Compound	Space group	Case	Method	Result
ordered Sc$_{0.8}$Al$_{0.2}$N	C2/m	-	HSE03	theoretical band gap 1.0 eV
L10 NiCu	P4/mmm	-2.4% biaxial strain in the (001) plane	GGA-PBE	lowest optical phonon at the zone centre (negative if imaginary) 181.2 cm⁻¹
HgAlGaSe$_4$	I-4	-	HSEsol	theoretical band gap 2.2 eV
ordered InSe$_{0.5}$S$_{0.5}$	Pmn2$_1$	+1.6% biaxial strain in the (001) plane	GGA-PBE	volume 28 Å³ per atom